First-principles data

formula; case; theory; remark; result
amorphous In-Ga-Zn oxide (In:Ga:Zn = 1:1:4); "In atom (bonded to 5 O; 3.83 Å from the defect) at an O vacancy holding two H (charge +2; as one H on metal and a hydroxyl; the missing O was bonded to 4 Zn; nearest metals Zn at 2.0 Å, Zn at 2.3 Å, Zn at 2.3 Å, Zn at 2.3 Å and Zn at 3.5 Å)"; HSE06 on r²SCAN geometries; "such values missed their lab check, which had only other elements; a learned potential made the glass"; C_Q (e²qQ/h) of ¹¹⁵In 147 MHz
gaseous Mo(NtBu)(NMe2)⁻; triplet, anion of: (tert-butylimido)(dimethylamido)molybdenum; r²SCAN-D4//ωB97X-D3(BJ); the singlet is spin-contaminated, so the true gap is probably about twice this; singlet–triplet electronic energy gap (ES − ET) 0.07 eV
B(OH₂)⁺ formation from gas-phase BF(OH₂) (e⁻ + BF(OH₂) → B(OH₂)⁺ + F + 2e⁻); -; r²SCAN-D4//ωB97X-D3(BJ); "not checked against measurements; the neutral has a lower form"; reaction threshold energy from thermochemistry at 0 K 13.92 eV
polar o-HfO₂ (Pca2_1) with a cation sublattice that is 12.5% Ta and 3.12% vacant, the vacancies compensating the Ta; fully relaxed, one Hf₂₇Ta₄O₆₄ SQS, uniform switching through the tetragonal P4_2/nmc structure; r²SCAN+rVV10; the tetragonal structure is distorted; "average anion displacement during polarization switching, measured against the cations 0.588 angstrom; average dynamical charge per anion along the switching path -1.95 e"
fluorinated α-Al₂O₃(0001) (15.3 bridging F/nm²) with adsorbed Si₂Cl₆; non-dissociative adsorption, θ = 0.73 nm⁻²; rev-vdW-DF2//r²SCAN+rVV10; not checked against measurements; adsorption energy (negative if bound) -0.35 eV
amorphous Si₃N₄ with surface densities of 4.3 NH₂ and 4.3 NH per nm²; "reaction [C2F3O2]* + Ru(EtCp)2 → EtCp* + [C2F3O2]Ru(EtCp) (Ru(EtCp)2 = bis(ethylcyclopentadienyl)ruthenium) at a full inhibitor layer of CF3COOH (bound by CF3COOH + NH2* → C2O2F3* + NH3; 3.4 per nm²), less one molecule per cell,, 1.16 nm² surface unit cell, gas-phase pressure of 10 Pa"; transition-state theory on r²SCAN+rVV10; "not checked against measurements; from a constrained structure, not a true saddle; its edge-sharing tetrahedra may be unusually reactive; one patch of a glass that a learned potential made; the slab has a lower form; with estimated vibrations"; "log10 of the prefactor of the reaction from the adsorbed state in s⁻¹ at 250 °C 12.9; log10 of the forward rate constant from the adsorbed state (s⁻¹) at 250 °C -34.9"
third transition state in the aqueous cleavage of the Si-H bond of SiF3-H by water; "3 further explicit waters, in pure water, associative path; at this point: Si-H breaks and 2 H transfers"; B3LYP-D4/C-PCM; -; "Si-H bond distance (bond to the leaving group) 1.714 angstrom; magnitude of the unstable-mode frequency 659 cm-1"
H-terminated Si(001)-(2×1) under −1.5% biaxial strain; neutral Sb atom on Si's site, simulation cell of area 2.29 nm²; rev-vdW-DF2//r²SCAN+rVV10; "r2SCAN+rVV10 missed its lab check; a state is metallic, and so sensitive to the k-mesh"; "segregation energy from the ninth atomic layer to the top atomic layer (negative if favourable) 0.30 eV; segregation energy from the ninth atomic layer to the second atomic layer (negative if favourable) -0.02 eV; segregation energy from the ninth atomic layer to the third atomic layer (between the dimer rows) (negative if favourable) -0.02 eV; segregation energy from the ninth atomic layer to the third atomic layer (under a dimer row) (negative if favourable) 0.07 eV; segregation energy from the ninth atomic layer to the fourth atomic layer (between the dimer rows) (negative if favourable) -0.07 eV; segregation energy from the ninth atomic layer to the fourth atomic layer (under a dimer row) (negative if favourable) 0.12 eV"